Simulation summary

Measurements on Cs2ZnGe3Se8 (P212121) find a band gap of 2.31 eV (orthorhombic).
Task: estimate the HSE06+D3 result for Cs₂ZnGe₃Se₈ (space group P2₁2₁2₁).
Answer: calculated energy band gap 2.30 eV